DFT results

We ran r2SCAN + spin-orbit coupling on rhombohedral Sr2SeS in R-3m and found that its r2SCAN gap with the coupling is 2.59 eV.
When cubic CaCePt4 in F-43m is calculated with DFT (r2SCAN), the mean Bader basin volume (Ca) is 12.6 Å³, the mean Bader basin volume (Ce) is 19.4 Å³ and the mean Bader basin volume (Pt) is 20.6 Å³.
When tetragonal DyBi2O4Cl in P4/mmm is calculated with DFT (r2SCAN), the electrons per atom (filled shells, O 2p) is 5.0, the band centre from the valence band top (filled shells, O 2p) is -2.27 eV, the electrons per atom (filled shells, Cl 3p) is 5.6 and the band centre from the valence band top (filled shells, Cl 3p) is -1.98 eV.
When triclinic Rb4SnSiSe6 in P1 is calculated with r2SCAN+rVV10, the electron mass (at 4° from c) is 0.94 m_e, the electron mass (at 20° from the normal to the bc plane) is 1.3 m_e and the electron mass (normal to the ac plane) is 3.6 m_e.
We ran hybrid DFT (HSE06) on rhombohedral MgIn2Se2S2 in R-3m and found that its calculated band gap is 2.13 eV.
When La2SbS in P-3m1 is calculated with r2SCAN+rVV10, the mean Bader basin volume (La) is 23.7 Å³, the mean Bader basin volume (Sb) is 42.0 Å³ and the mean Bader basin volume (S) is 29.6 Å³.
When rhombohedral KOsCl6 in R-3 is calculated with r2SCAN+rVV10, the electron mass (in the ab plane) is 9.1 m_e and the electron mass (along c) is 7.6 m_e.
We ran DFT (r2SCAN) on hexagonal ScCo3B2 in P6/mmm and found that its colour CIELAB (L*) is 77, its colour CIELAB (a*) is 2, its colour CIELAB (b*) is 6 and its colour CIELAB (C*) is 6.